Task: estimate the HSE06 hybrid DFT result for ZrO2 in the monoclinic P21/c phase with cation-site fractions of 6.25% Al and 3.12% Si and a compensating O-site vacancy fraction of 1.56% (zero stress, one Zr29Al2SiO63 special quasirandom structure (SQS)).
Answer: mean static dielectric constant at fixed strain 18.5, lowest eigenvalue of the clamped static dielectric tensor 16.3, median principal value of the static relative permittivity tensor, constant strain 18.4 and largest principal low-frequency dielectric constant, clamped (fixed strain) 20.8

Q: What does r²SCAN+rVV10 give for a free-standing (100) film of 6 cation layers cut from monoclinic (P21/c) ZrO2 (with 1 × (O replaced by 2 Cl) on each face per 28 Å² cell) (remark: not checked against measurements)?
A: The mean metal–ligand bond distance ⟨d⟩ in metal layer 1 numbered from the surface and averaged over the two faces is 2.233 Å, the mean metal–ligand bond distance ⟨d⟩ in metal layer 2 numbered from the surface and averaged over the two faces is 2.143 Å and the mean metal–ligand bond distance ⟨d⟩ in metal layer 3 numbered from the surface and averaged over the two faces is 2.143 Å.

Q: What does a collision-limit estimate on ωB97M(2)//PBE0-D3(BJ) give for the gas-phase reaction CH4 → CH3 + H (remark: not checked against measurements)?
A: The log10(k∞,max/s⁻¹) at 200 °C is -31.5, the log10(k∞,max/s⁻¹) at 300 °C is -23.0 and the log10(k∞,max/s⁻¹) at 400 °C is -16.9.

Q: What does r²SCAN + spin-orbit coupling + Boltzmann transport with a constant mean free path give for ZrBeSi (zirconium beryllium silicide) [P6_3/mmc, No. 194] (at the r2SCAN equilibrium geometry) (remark: the same calculation in r2SCAN missed its lab check)?
A: The ordinary RH at 295 K (H ∥ a, low-field limit, negative if electron-like) is -2.40 ×10⁻¹⁰ m³/C, the ordinary weak-field Hall coefficient at 295 K with the field along the c axis (negative for electron-like carriers) is -23.6 ×10⁻¹⁰ m³/C and the ordinary RH at 295 K (low-field limit, directional average, negative if electron-like) is -9.47 ×10⁻¹⁰ m³/C.

Q: What does PBEsol on r²SCAN geometries give for an extra Cu atom in amorphous Y2O3 (mean over cells' lowest sites) (remark: not checked against measurements; a learned potential made the glass; charge or spin leaves the guest in some cells)?
A: The charge-state transition level (+1/-1) referenced to the VBM is 2.99 eV.

Q: What does DFT (PBEsol) give for the band of the symmetric Si-H stretch of SiH2 bonded to two Si (one mode per cell) at the reacting site after the step Si2H6(g) → Si2H5* + H* (at the two atoms of one dimer (bare Si and bare Si)) on clean Si0.25Ge0.75(001)-2×1 (computational cell 2.5 nm² in area) (remark: the product may have lower forms)?
A: The harmonic vibrational frequency is 2104 cm⁻¹.

Task: estimate the PBEsol on r²SCAN geometries result for one impact of a neutral 50 eV Ar atom on clean Si(100) (p(2×2), buckled dimers) (incident at 55° from the normal, on a line that passes 0.80 Å from Si at the top and 1.31 Å from Si 1.4 Å below the top, slab at 0 K, at the moment of the greatest force on the projectile) (remark: not checked against measurements; one trajectory, not a mean).
Answer: potential energy with respect to the substrate at rest and the projectile at infinite separation 12.53 eV

Q: What does RPBE + harmonic transition-state theory on rescaled r²SCAN geometries and vibrations give for N_i migration in Pd2Si (palladium silicide) [P-62m, No. 189] (along [001], the fastest diffusion direction, p(NH3) = p(H2) = 1 bar, assuming a dilute solution and no compound formation) (remark: not checked against measurements; one saddle of the network is mostly a move of host atoms, with an assumed prefactor)?
A: The log10 P (permeability in atoms/m/s, T = 100 °C) is -27.7, the log10 P (permeability in atoms/m/s, T = 400 °C) is -5.0 and the log10 P (permeability in atoms/m/s, T = 800 °C) is 5.8.

Task: estimate the r2SCAN meta-GGA result for an O atom (bonded to 2 In, 1 Ga and 1 Zn; to 1 In, 1 Ga and 1 Zn without the defect; 2.89 Å from the defect) at interstitial H (charge -1; as H on metal; nearest metals Zn at 1.6 Å, Zn at 1.7 Å, Zn at 2.5 Å, Zn at 2.9 Å and Zn at 3.1 Å) in underdense amorphous InGaZnO4 of density 5.53 g/cm³ (remark: not checked against measurements; a learned potential made the glass; usually not the lowest form at this charge; includes a lasting rearrangement of the glass; without the cell's charged background, about 0.2 eV higher per unit of positive charge; with the core hole its sign may differ).
Answer: initial-state ΔBE(O 1s) vs. the O mean in the defect-free film -0.29 eV and defect-induced initial-state shift in the O 1s binding energy of the same atom -0.10 eV

Q: What does r²SCAN on HSE06 geometries give for F on O's site next to a vacancy of Al in α-Al2O3 [R-3c] (charge 0, spin 1, about C1 symmetry, nucleus: Al with 6 O at 1.82 to 1.98 Å, 1.93 Å from the atom with the most spin)?
A: The ²⁷Al CQ is 3.12 MHz and the atomic spin population (Voronoi partitioning) is -0.005 electrons.

Q: What does transition-state theory on r²SCAN-D4//PBE0-D3(BJ) give for the gas-phase reaction PH2(NiPr2) → PH + HNiPr2 (remark: not checked against measurements; the products need a change of spin)?
A: The decadic logarithm of k∞ in s⁻¹ at a temperature of 200 °C is -9.0, the decadic logarithm of k∞ in s⁻¹ at a temperature of 300 °C is -5.0 and the decadic logarithm of k∞ in s⁻¹ at a temperature of 400 °C is -2.3.

Q: What does r²SCAN-D4/SMD//B3LYP-D4 give for wet-chemical oxidation of the Ge-H bond in GeH3-H with aqueous PAA (peracetic acid) (3 additional explicit water molecules, 1 M etchant, single-step oxidation) (remark: this method missed its lab check; the change with temperature is unreliable; B3LYP-D4 and ωB97M-V disagree, so the saddle may be misplaced; ωB97M-V's barriers for Ge and SiGe are far above those from measured etch rates)?
A: The log₁₀(k_TST/s⁻¹) per bond (80 °C, [etchant] = 1 M) is 1.2.

Task: estimate the r²SCAN on HSE06 geometries result for an aluminum atom occupying a silicon lattice site adjacent to an arsenic atom occupying a silicon lattice site (Al_Si–As_Si) in α-quartz SiO2 [P3_221, No. 154] (charge -1, spin 1/2, about C1 symmetry, nucleus: O with 1 Si at 1.61 Å and 1 As at 1.84 Å, 1.84 Å from the atom with the most spin) (remark: this charge is never the stable one).
Answer: ¹⁷O CQ -5.58 MHz and atomic spin population (Voronoi partitioning) 0.218 electrons

Q: What does ωB97X-D3(BJ) give for the transition state of the gas-phase reaction MoO2Br2 + SiH(OSiH3)3 → Mo(OSi(OSiH3)3)(OH)Br2 (singlet path; second reactant: a molecular model of a hydride; surface modeled: silica)?
A: The length of the breaking H–Si bond is 1.74 Å, the MBO of the breaking H–Si bond is 0.46, the interatomic distance R(H-O) of the incipient bond is 1.41 Å, the BO_Mayer(H–O) of the forming bond is 0.32, the interatomic distance R(Si-O) of the incipient bond is 1.87 Å and the BO_Mayer(Si–O) of the forming bond is 0.66.

Task: estimate the B2GP-PLYP-D3(BJ)//ωB97X-D3(BJ) result for the formation of the Si(OSiH3)⁺/H⁻ ion pair in electron collisions with free SiH(OSiH3) molecules (remark: not checked against measurements).
Answer: minimum energy thermochemically required for the reaction at 0 K 8.72 eV

Q: What does optB88-vdW//rev-vdW-DF2 give for SiN* → N* + Si* on Al-terminated γ-TiAl(110) (remark: not checked against measurements)?
A: The reaction energy relative to isolated adsorbed species, without coadsorbate interactions is -0.09 eV.

Task: estimate the r2SCAN meta-GGA result for polar orthorhombic (Pca21) HfO2 with Lu on 6.25% of the cation sites and Ta on 6.25% of the cation sites (stress-free, one quasi-random Hf28Lu2Ta2O64 cell).
Answer: mean static dielectric constant at fixed strain 22.1, static dielectric tensor component ε11 at fixed strain, with 1 along the long axis a 19.6, strain-clamped static dielectric constant εbb 24.4 and static relative permittivity εr along the polar c-axis at constant strain 22.4

Q: What does r²SCAN on r²SCAN+rVV10 geometries give for the reaction B-O + HF → B-F + H-O of one molecule with one B-O bond in B- and P-doped silica glass with B:P:Si = 3:2:14 (simulated as Si28B6P4O75) (one scissile bond (1.37 Å, chosen for a low TS), attacked B center bound to 3 O, leaving-group O to 1 B and 1 Si at 127° to the scissile bond) (remark: the same calculation in r2SCAN+rVV10 missed its lab check on reaction energies; the glass is a bond-switching model)?
A: The product-state energy with the free molecule plus empty glass as the zero of energy (negative = more stable) is -0.47 eV.

Q: What does RPBE give for a lone Mo adatom on an Pt-doped Mo(110) surface (1/4 of top-layer sites substituted) (remark: not checked against measurements; the added element's arrangement is assumed)?
A: The adatom migration barrier for hopping in the most favorable direction is 0.962 eV and the E_exch, barrier for swapping with a top-layer atom is 0.935 eV.

Q: What does rev-vdW-DF2 give for subsurface oxygen occupying an interstitial position in Rh(111) (1.8 × 10¹⁴ O atoms/cm², most stable position down to a depth of 2.15 Å)?
A: The height of O relative to the top atomic plane of the clean surface is -1.17 Å, the nearest O–Rh separation is 1.88 Å and the O Bader charge is -0.78 e.

Q: What does transition-state theory on RPBE with r²SCAN+rVV10's prefactor give for a single Au adatom on Au(111) with 1.5% in-plane biaxial tension (remark: not checked against measurements; only a scale, as the barrier is under 3 kT)?
A: The jump rate per path along the easiest diffusion direction at 250 °C is 8.5e+10 s⁻¹ and the jump rate per path along the easiest diffusion direction at 400 °C is 1.6e+11 s⁻¹.

Q: What does ωB97M-V//ωB97X-D3(BJ) give for the product complex of the gas-phase protolysis MoCp(CO)2(NO) + HCl → MoCl(CO)2(NO) + CpH (singlet) (remark: not checked against measurements)?
A: The ΔH(298 K) relative to separated reactants is 20.4 kJ/mol.

Q: What does rev-vdW-DF2 give for the (CH3)2NNH2/Cu(111) adsorption system (remark: this method missed its lab check)?
A: The adsorption energy E_ads (negative = bound) is -0.90 eV and the ΔEf (vs. CH4(g), NH3(g), H2(g)) is 2.49 eV.

Task: estimate the rev-vdW-DF2//r²SCAN+rVV10 result for the reaction N-W(NtBu)2(NMe2)* + NH3 → N-W(NtBu)2(NH2)* + HNMe2 (co-reactant's ligand exchange; following N-H* + W(NtBu)2(NMe2)2 → N-W(NtBu)2(NMe2)* + HNMe2; the grafted W is bonded to one NH of the surface) on NH2/NH-terminated β-Si3N4(0001) (6.0 NH2 nm⁻², 6.0 NH nm⁻²) (slab model with a 1.50 nm² lateral cell) (remark: not checked against measurements).
Answer: ΔE_ads before reaction (negative if bound) -0.26 eV, reaction energy from separated reactants to separated products 0.34 eV, reaction energy ΔE, separated reactants → separated products, at the most favorable site found 0.25 eV, energy of reaction from isolated reactants to adsorbed products, before any product desorbs -0.01 eV and ΔE_des of the gaseous product 0.34 eV